Calculated properties

MoO3 (space group P6/mmm) by SCAN+rVV10 → near-Fermi-level density of states (DOS, window half-width ≈ 0.2 eV) 0.149 states/eV per atom
CaAu5Si2 (space group Immm), +1% axial strain in the [010] direction by HSE12s+SOC → near-Fermi-level density of states (DOS, window half-width ≈ 0.2 eV) 0.266 states/eV per atom
Fe2Pt2Ni3 (space group Cmmm) by r2SCAN meta-GGA → near-Fermi-level density of states (DOS, window half-width ≈ 0.2 eV) 0.727 states/eV per atom, spin polarisation near the Fermi level -61.70 %, highest spin magnetic moment among all atomic sites 2.915 μ_B
Lu3ScGe4 (space group Cm), under biaxial strain of +1% in the (010) plane by rev-vdW-DF2 → near-Fermi-level density of states (DOS, window half-width ≈ 0.2 eV) 0.455 states/eV per atom